Computed values

DFT-r2SCAN predicts that Re_Cu at the (111) extrinsic stacking fault in cubic Cu (space group Fm-3m) (remark: not checked against measurements) has a segregation energy (on the site nearest the fault plane, negative if bound) of 0.029 eV and a segregation energy (on the lowest site near the fault, negative if bound) of 0.008 eV. DFT-r2SCAN predicts that V replacing Al at the peak of the γ-surface path for a 1/6[11-2] displacement on (111) in cubic Al (space group Fm-3m) (remark: not checked against measurements) has a segregation energy (on the site nearest the fault plane, negative if bound) of 0.086 eV, a segregation energy (on the lowest site near the fault, negative if bound) of 0.001 eV and a change in the fault energy per 1% of sites (estimated for a dilute random solution) of 4.4 mJ/m². RPBE on rescaled rev-vdW-DF2 geometries gives one O atom filling a single Si vacancy 0.3 Å beneath the Ni/Si-terminated (111) facet of NiSi (axes b < a < c, O relaxes off the site) (remark: the same calculation in rev-vdW-DF2 missed its lab check on pure metals; reference state: a whole plane shifted sideways, so it may depend on the slab's size) a segregation energy (from the like site 4.9 Å deep, negative if this site is favored) of -2.71 eV. PBEsol on r2SCAN geometries gives H_i at the (11-20) prismatic stacking fault (PSF) in hexagonal ZnO (space group P6₃mc) (with a shift of 1/2[1-101], charge +1) (remark: not checked against measurements) a segregation energy (on the lowest site in the fault, negative if bound) of -0.638 eV. PBEsol on rescaled r2SCAN geometries (VASP) predicts that S substituting for C at the (0001) single Shockley-type stacking fault, (3,1) in Zhdanov notation, in hexagonal SiC (space group P6₃mc) (4H polytype, Zhdanov numbers counted towards the Si face, charge 0) (remark: not checked against measurements; a lower structure may be missing) has a segregation energy (on the site nearest the fault plane, negative if bound, from the bulk's hexagonal site) of -0.367 eV and a segregation energy (on the lowest site near the fault, negative if bound, from the bulk's hexagonal site) of -0.533 eV. HSE06 on r2SCAN geometries (VASP) gives substitutional Se on the Si site at the I3 (T2) (0001) stacking fault in hexagonal Si (space group P6₃/mmc) (charge 0) (remark: not checked against measurements) a segregation energy (on the site nearest the fault plane, negative if bound) of 0.123 eV and a segregation energy (on the lowest site near the fault, negative if bound) of -0.007 eV. RPBE on r2SCAN geometries gives Zr on Al's site at the antiphase boundary on (110) in RuAl (space group Pm-3m) (with a shift of 1/2[1-11], after sliding sideways from the ideal structure) (remark: not checked against measurements) a segregation energy (on the site nearest the fault plane, negative if bound) of -0.106 eV. DFT-r2SCAN gives indium replacing aluminum at the prismatic stacking fault on the (11-20) plane in hexagonal AlN (space group P6₃mc) (with a shift of 1/2[1-101], charge 0) (remark: not checked against measurements) a segregation energy (on the site nearest the fault plane, negative if bound) of -0.249 eV.